Simulation summary

Task: estimate the ωB97M-V//ωB97X-D3(BJ) result for the reactant-complex minimum on the gas-phase potential energy surface for the protolysis ScCl₃ + (CH₃)₂NNH₂ → Sc(CH₃N(CH₃)NH)Cl₂ + HCl (S = 0) (remark: not checked against measurements).
Answer: enthalpy at 298 K relative to the separated reactants -179.5 kJ/mol

Task: estimate the transition-state theory on rev-vdW-DF2//r2SCAN+rVV10 result for the reaction O-H* + RuO4 → O-RuO3(OH)* at a full inhibitor layer of butylphosphonic acid (bound by BuPO3H2 + OH* → PC4H10O3* + H2O; 3.4 per nm²), less one molecule per cell, on amorphous SiO2 with 4.1 OH per nm² (1.45 nm² cell, gas at 10 Pa) (remark: not checked against measurements; an unconfirmed saddle; one patch of a glass that a learned potential made; the product can fall back, so it assumes a further step that takes 1 s; the slab has a lower form; with estimated vibrations).
Answer: log10 of the net rate per site in s⁻¹, ignoring competing reactions (150 °C) -22.3, log10 of the net rate per site in s⁻¹, ignoring competing reactions (250 °C) -20.4 and log10 of the net rate per site in s⁻¹, ignoring competing reactions (350 °C) -19.0